First-principles data

Calculations on trigonal LiCaCrF6 (P-31c) (FM spin arrangement) with r²SCAN yield a net spin moment of 0.33 μ_B/atom.

Calculations on D022 VAl3 (I4/mmm) with LDA (remark: doubtful) yield a DOS within ~0.2 eV of EF of 0.220 states/eV per atom.

Calculations on trigonal BAl3P2As2 (P3m1) with r2SCAN+D3(BJ) yield an incompressibility of 93 GPa.

Calculations on monoclinic W2NbGeSi5 (Cm) with PBEsol yield a computed energy band gap of 0.00 eV.

With r²SCAN, we obtain for trigonal TiNbAlC (P-3m1) (-4.5% uniaxial strain parallel to [0001]) an a of 3.111 Å, a c of 26.50 Å, a mass density of 5.377 g cm⁻³, an average nearest-neighbor distance of 2.301 Å, a d_min(C–first shell) of 2.104 Å and a maximum distance from C to its first-shell neighbors of 2.191 Å.

With r²SCAN, we obtain for MoNbSeTe3 (P3m1) (remark: doubtful: it includes the strain energy of another functional's geometry) an enthalpy of formation of -0.54 eV/atom.

With HSE06@PBE, we obtain for GeHf2N4 (P21/m) a computed energy band gap of 2.71 eV.

With PET-OMAD-S (machine-learned potential), we obtain for orthorhombic Ti2HfCN2 (Imm2) (+1% uniaxial strain parallel to [100]) an average volume per atom of 10.3 Å³/atom.